r2SCAN on HSE06 geometries predicts that a magnesium–carbon defect pair (Mg_Si–C_i) in 4H-SiC (4H polytype, charge +1, spin 1/2, on the quasi-cubic site of Si, about Cs symmetry, nucleus: Si with 4 C at 1.88 to 1.91 Å, 2.39 Å from the atom with the most spin) has a net spin on the atom (in its Voronoi cell) of 0.038 electrons.
HSE06 gives a selenium–fluorine defect pair (Se_Si–F_i) in diamond cubic Si (Fd-3m, cubic) (charge 0, spin 1/2, about Cs symmetry, nucleus: Si with 3 Si at 2.34 Å and 1 Se at 2.41 Å, 4.15 Å from the atom with the most spin) (remark: probably depends on the cell's size; sensitive to the k-mesh) a net spin on the atom (in its Voronoi cell) of 0.064 electrons, a net s spin on the atom (in its PAW sphere) of 0.001 electrons, a net p spin on the atom (in its PAW sphere) of 0.019 electrons and a net d spin on the atom (in its PAW sphere) of 0.001 electrons.
PBEsol on HSE06 geometries predicts that a barium–vacancy defect pair (Ba_Hf–V_O) in baddeleyite-type HfO2 (charge +1, spin 1/2, on the O site with 3 Hf at a mean 2.08 Å, about C1 symmetry, nucleus: Hf with 7 O at 2.06 to 2.25 Å, 3.39 Å from the atom with the most spin) (remark: this charge is never the stable one) has a net spin on the atom (in its Voronoi cell) of -0.002 electrons.
HSE06 gives a niobium-for-silicon substitution (Nb_Si) in zinc-blende SiGe (F-43m, cubic) (an ordered alloy, charge -1, spin 1, about Td symmetry, nucleus: Si with 4 Ge at 2.40 Å, 6.79 Å from the atom with the most spin, mean of 12 alike, the higher in isotropic coupling's size of 2 such) a net spin on the atom (in its Voronoi cell) of 0.000 electrons.
DD-PBE0 on HSE06 geometries predicts that Ta on Ga's site in zinc-blende GaAs (F-43m) (charge +1, spin 1/2, about D2d symmetry, nucleus: Ga with 4 As at 2.45 to 2.50 Å, 4.04 Å from the atom with the most spin, mean of 4 alike) has a net spin on the atom (in its Voronoi cell) of -0.001 electrons.
PBEsol on HSE06 geometries gives F on O's site next to Sr on La's site in hexagonal La2O3 (P-3m1) (charge +1, spin 1/2, on the O site with 6 La at a mean 2.73 Å, about C1 symmetry, nucleus: La with 7 O at 2.29 to 2.82 Å, 2.82 Å from the atom with the most spin) (remark: a lower, rearranged state exists) a net spin on the atom (in its Voronoi cell) of 0.001 electrons.
r2SCAN on HSE06 geometries gives a scandium–hydrogen defect pair (Sc_Zr–H_i) in monoclinic ZrO2 (P21/c, monoclinic) (charge +1, spin 1/2, about C1 symmetry, nucleus: Sc with 7 O at 2.11 to 2.27 Å and 1 H at 2.28 Å, part of the defect, 2.27 Å from the atom with the most spin) (remark: a lower, rearranged state exists) a net spin on the atom (in its Voronoi cell) of -0.011 electrons.
PBEsol on HSE06 geometries gives a carbon–vacancy defect pair (C_O–V_O) in HfZrO4 (Pc, monoclinic) (polar orthorhombic phase, Hf and Zr in alternate (001) planes, charge -1, spin 1/2, on the O site with 1 Hf and 2 Zr at a mean 2.11 Å and the O site with 2 Hf and 2 Zr at a mean 2.19 Å, about C1 symmetry, nucleus: Hf with 6 O at 2.09 to 2.29 Å and 1 C at 2.15 Å, 6.35 Å from the atom with the most spin) (remark: this charge is never the stable one) a net spin on the atom (in its Voronoi cell) of 0.019 electrons.